Simulation summary

InGaAl2P4 (Amm2, No. 38), (001) biaxial strain, ε = +1% by WC -> calculated VBM–CBM gap 1.32 eV
PtTeSe4 (C2/m, No. 12) by r2SCAN+rVV10 (remark: doubtful: the gap is so narrow that the bands may be crossed or inverted) -> calculated VBM–CBM gap 0.11 eV
Ir2InGa (P4/mmm, No. 123) by optPBE-vdW -> mean density of states in a window of roughly ±0.2 eV centred on E_F 0.359 states/eV per atom, average Fermi velocity 6.933 10⁵ m/s
Zr6Al2GaC3 (C2/m, No. 12), (001) biaxial strain, ε = -3% by optB88-vdW -> calculated VBM–CBM gap 0.00 eV
Hf2Nb2Cu (I4/mmm, No. 139) by r2SCAN+SOC -> mean density of states in a window of roughly ±0.2 eV centred on E_F 0.886 states/eV per atom
HfSn2GeO8 (Pmmm, No. 47) by PBEsol (remark: doubtful) -> static dielectric constant 16.9
SrAl2Si2O8 (P-3, No. 147), in the BaAl2Si2O8 lattice by DD-r2SCANH -> calculated smallest direct gap 8.887 eV
TiTaSi4 (F222) by r2SCAN+SOC -> mean density of states in a window of roughly ±0.2 eV centred on E_F 0.247 states/eV per atom